Simulation summary

Calculations on ScTa2C3 (Immm) with r²SCAN, for its lowest face yield a surface energy of 1.57 J/m^2 and a workfunction ϕ of 3.51 eV.
With r²SCAN+rVV10, for its lowest face, we obtain for smithsonite (ZnCO3) (R-3c) a surface energy of 0.67 J/m^2 and an ionization potential of the surface of 7.00 eV.